DFT results

crystal	symmetry	system	functional	remark	electron effective mass [electron masses]
TiZrHfSiO8	Imm2	-	DFT (PBEsol)	-	1.24
Mg3H2Cl4	I4/mmm	-	PBE+D3	-	0.39
HfZrS4	P21/m	sheet, 1 layer	PBE+D3(BJ)	doubtful	0.47
ordered Ga0.2Al0.8P0.8As0.2	R3m	-	AM05	-	0.33
InAl2GaP4	Cm	-	DFT (PBEsol)	-	0.23
Ga4Al2Tl6S3Se9	Cm	-	PBE+D3(BJ)	doubtful: the gap is so narrow that the bands may be inverted	0.06
ordered Zr0.75Ti0.25PdSn	P-43m	-	DFT (PBEsol)	-	0.59
SnZrN2Cl2	C2/m	-	PBE+D3(BJ)	-	0.67
Sb2OTe2	C2/m	two-dimensional crystal, 1 ML	PBEsol+D3(BJ)	-	0.78
Bi2SeSI2	Pmc2_1	-	DFT-LDA	-	0.28
HfZrS2Se2	P2/m	sheet, 1 layer	PBE+D3(BJ)	-	0.38
PbTlI3	Cmcm	-	AM05	-	0.33
Cd6SeTe5	Cm	-	DFT (PBEsol)	-	0.05
Al2Cl3F3	Fmmm	-	DFT (PBEsol)	-	0.37
TiSiO4	Pmc2_1	-	DFT-LDA	doubtful	2.28
ZnIn2Se4	Aem2	-	PW91	-	0.11